Calculated properties

| Compound | Symmetry | System | Method | Remark | Result |
|---|---|---|---|---|---|
| InPd3La2Si4 | No. 115 | neutral Si vacancy (site 3 of 3), 30-atom cell, from the pure elements | rMS-RPBEl | doubtful: it includes the strain energy of another functional's geometry | energy of formation 1.22 eV |
| Ni2ZrSi2 | No. 139 | Ga atom occupying a Ni lattice site, 1 in 10 | mBEEF | - | D(E) averaged from about 0.4 eV below to about 0.4 eV above E_F 0.447 states/eV per atom |
| Cd5S3Te2 | Imm2 | (100) surface, 4.3 Å film | LDA | - | E_vac − E_CBM 3.84 eV |
| MnMoNb6 | No. 65 | - | AM05 | - | D(E) averaged from about 0.4 eV below to about 0.4 eV above E_F 0.924 states/eV per atom |
| TiSiGe | No. 13 | (001) face, 4.2 Å film | GGA-PBEsol | - | surface energy 1.95 J/m² |
| 1T-VSe2 | P-3m1 | Pb substituting for V, 25% Pb | optPBE-vdW | - | D(E) averaged from about 0.4 eV below to about 0.4 eV above E_F 0.672 states/eV per atom; spin polarization ratio near the Fermi energy 37.09 %; M_tot per cell 3.403 μB; largest local spin magnetic moment μ_spin 1.291 μB |
| orthorhombic SiSe2 | Ibam | Be substituting for Si, 1 in 12 | PET-MAD-S 1.6+D3(BJ) (machine-learned potential) | - | ΔE_sub 1.66 eV |
| MgSnC2O6 | R-3 | neutral O vacancy, 40-atom cell, from the pure elements | TM | doubtful: it includes the strain energy of another functional's geometry | energy of formation 4.71 eV |